{"compound": "MoSi2", "space_group": "I4/mmm", "system": "randomly placed Si vacancies, 5.8 per 100 lattice sites, or 9% of the Si sites", "method": "GGA-PBEsol", "typical Mo–Mo NN distance [angstrom]": 3.12, "typical separation of Mo from its nearest Si neighbour [angstrom]": 2.55, "typical Si–Si NN distance [angstrom]": 2.57}